InGaZnO₄ (amorphous), O atom (bonded to 1 In and 3 Zn; 2.84 Å from the defect) at interstitial H (charge -1; as a hydroxyl; nearest metals Zn at 2.5 Å, Ga at 2.7 Å, Zn at 2.7 Å, In at 2.8 Å and Zn at 2.8 Å) by DFT-r2SCAN (remark: not checked against measurements; a learned potential made the glass; metals trap two of the electrons, and in HSE06 such forms are almost never as stable as charge +1; includes a lasting rearrangement of the glass; without the cell's charged background, about 0.2 eV higher per unit of positive charge; with the core hole its sign may differ) => initial-state O 1s binding-energy shift (relative to its element's mean in the defect-free film) 0.28 eV, initial-state O 1s binding-energy shift (relative to the same atom without the defect) 0.14 eV